First-principles data

[DFT-LDA] Ti4Mn (space group I4/m): calculated energy gap = 0.00 eV
[DFT (PBEsol)] ordered Si0.25Ge0.75 (space group R3m, rhombohedral): calculated energy gap = 0.41 eV
[DD-r²SCANH] C14H12O8S4 (space group P-1), at 3 GPa: calculated energy gap = 2.29 eV
[DFT-LDA] magnesium orthosilicate (space group P-3m1, trigonal), -1.5% [1-100] uniaxial strain: calculated energy gap = 4.83 eV [experimental value: unstrained Mg2SiO4 (forsterite, olivine, Pnma): band gap = 8.8 eV (approximate)]